DFT results

We ran rVV10 on a 2D slab of Mo2 S6 Se4 W3 (No. 8) (2 layers thick) and found that its hole mass (harmonic mean over directions) is 1.077 m_e.
We ran r²SCAN on the (100) surface of Pt1 Rh1 W1 (No. 44) (slab thickness = 6.8 Å) and found that its work function is 4.6 eV.